DFT results

Task: estimate the r²SCAN result for PdY (Cmcm) (remark: not checked against measurements).
Answer: G/A (ballistic) across (111) 0.670 ×10¹⁵ S/m² and ballistic conductance per area, mean over all planes 0.602 ×10¹⁵ S/m²

Q: What does r2SCAN+rVV10 give for the ligand transfer F* + AlCl(CH3)2 → CH3* + AlFCl(CH3), which hands CH3 to a top Ga atom (originally bonded to 5 F) on GaF₃(01-12) slab at its fivefold-coordinated site (2.01 nm² surface cell) (remark: this method missed its lab check on barriers)?
A: The E(TS) − E(adsorbed state) is 0.31 eV, the transition state energy with respect to the separated reactants is -2.03 eV, the reverse activation energy from the adsorbed products is 0.79 eV and the overall barrier height with desorption, max(Ej − Ei) for state j after state i is 2.43 eV.

Task: estimate the B2GP-PLYP-D3(BJ)//ωB97X-D3(BJ) result for the gas-phase dissociation PO2Br → PO2 + Br (remark: not checked against measurements).
Answer: dissociation energy at 0 K 2.75 eV

Q: What does HSE06 on r2SCAN+rVV10 geometries give for polar Pca2₁ ZrO₂ with cation-site fractions of 3.12% Ca and 3.12% Mo (σ = 0, Zr₃₀CaMoO₆₄ SQS (one configuration), lowest path found for P reversal of 32 f.u., no constraint on the path) (remark: not checked against measurements)?
A: The polarisation switching barrier is 11.8 meV per formula unit.

Task: estimate the B3LYP-D4/C-PCM with no outer waters result for C₅H₇O₂⁻ in water (singlet; ligand, in any protonation state: acetylacetonate).
Answer: zero-point vibrational energy (ZPVE) 285.4 kJ mol⁻¹

Task: estimate the HSE06+D3(BJ)//r2SCAN+rVV10 result for Ir_6/ML-MoTe₂ (ML = monolayer) (lowest-lying isomer found, unreacted with the support) (remark: the same calculation in r2SCAN+rVV10 missed its lab check; rests on an intact structure that is metastable against reacting with the surface; the program warned about an electronic state).
Answer: energy gain per atom on clustering of isolated adatoms (positive if clustering is favorable) 1.16 eV, E_bind per atom, free-atom reference (positive = stable) 4.58 eV and energy required to break up into separate 4- and 2-atom clusters on the surface 2.52 eV

Q: What does r2SCAN+rVV10 give for wurtzite GaN with Gd on 41.7% of the cation sites (stress-free, one quasi-random Ga28Gd20N48 cell, single domain) (remark: not checked against measurements)?
A: The e33 is 1.67 C/m2, the e31 is -0.63 C/m2, the e15 is -0.39 C/m2 and the e31,f is -1.60 C/m2.

Task: estimate the r2SCAN+rVV10//rev-vdW-DF2 result for CH₂CCHC(ads) → CHCCHC(ads) + H(ads) on IrAl(110) with mixed Al/Ir termination (remark: the same calculation in rev-vdW-DF2 missed its lab check).
Answer: barrier height from the adsorbed reactant to the transition state 0.66 eV